First-principles data

| Formula | Symmetry | System | measured | Functional | Result |
|---|---|---|---|---|---|
| C40 NbSi2 | P6222 | (0001) surface, 6.6 Å film | - | PBEsol | ⟨d_NN⟩ 2.579 angstrom; slab thickness between the outermost nuclei 4.453 angstrom; min. internuclear distance 2.552 angstrom |
| hafnium titanium carbide Hf2TiC3 | Immm | - | - | SevenNet-0 (machine-learned potential) | incompressibility 254 GPa |
| ruthenium carbide RuC2 | Pmmn | - | - | r2SCAN | lattice constant a 2.539 angstrom; length of lattice vector b 4.268 angstrom; lattice parameter c 5.328 angstrom; D_calc 7.195 g/cm3; ⟨d_NN⟩ 1.690 angstrom; min. internuclear distance 1.440 angstrom |
| Heusler Co2MnSi (110) surface | Fm-3m | film thickness 7.8 Å | bulk Co2MnSi (full-Heusler, Fm-3m): band gap 0 eV (metallic, no gap) | PBE | theoretical band-gap energy 0.0 eV |
| Pt1 S4 Se2 Sn2 | C2/m | - | - | PBE+D3(BJ) | lattice constant a 12.62 angstrom; length of lattice vector b 3.706 angstrom; lattice parameter c 8.727 angstrom; D_calc 6.003 g/cm3; ⟨d_NN⟩ 2.494 angstrom; angle between the a and c axes of the conventional cell 103.1 ° |
| scandium indium aluminum nitride Sc4InAl2N7 | R3m | - | - | PET-OMAD-S (machine-learned potential) | elastic stiffness c44 112.3 GPa; Voigt-Reuss-Hill Poisson ratio ν_VRH 0.245 |
| gold thallium iodide AuTlI4 | P2_1/c | - | - | rev-vdW-DF2 | lattice constant a 8.230 angstrom; length of lattice vector b 4.939 angstrom; lattice parameter c 13.90 angstrom; D_calc 6.240 g/cm3; ⟨d_NN⟩ 2.806 angstrom; angle between the a and c axes of the conventional cell 121.1 ° |
| hexagonal sodium phosphide | P6_3/mmc | Ge_P, substitution level 1/6 | - | HSE06 | theoretical maximum bandgap in the neighbourhood of the Fermi energy 0.278 eV; theoretical E_gap (HOMO-LUMO) 0.000 eV; net spin magnetization integrated over the cell 1 μ_B; max. atomic spin moment m_s 0.266 μ_B |
| AuIn2Sn2 | Fmm2 | - | - | PBEsol | DOS within ~0.2 eV of E_F 0.449 states/eV per atom |
| β-Ge3N4 | P63/m | (0001) surface, 7.7 Å film | - | PET-OMat-S+D3(BJ) (machine-learned potential) | specific surface energy 2.3 J m⁻² |
| sinoite (disilicon dinitride oxide) | - | (010)-oriented surface, film thickness 5.5 Å | - | PBE | ⟨d_NN⟩ 1.649 angstrom; slab thickness between the outermost nuclei 4.261 angstrom; min. internuclear distance 1.622 angstrom |
| Ge1 Si1 Ti1 (110) surface | Fdd2 | film thickness 10.6 Å | - | PET-OMAD-S (machine-learned potential) | specific surface energy 1.8 J m⁻² |